Calculated properties

Q: What does DFT (r2SCAN) give for CuScS2 in P3m1, no. 156?
A: The energy of formation is -1.5 eV/atom.

Q: What does DFT (r2SCAN) give for RbSm2CuS4 in Cmcm?
A: The energy of formation is -1.9 eV/atom.